Calculations on reacted GaCl3 (split into Cl2Ga (on Ta) and Cl (on Ta)) on uncovered, distorted (100) face of TaN in its cubic phase (coverage 0.65 per nm²) with r2SCAN on r2SCAN+rVV10 geometries (remark: the thin slab distorts; the surface is metastable, as it has a lower form; other products may be lower) yield a work function with the adsorbate of 3.98 eV.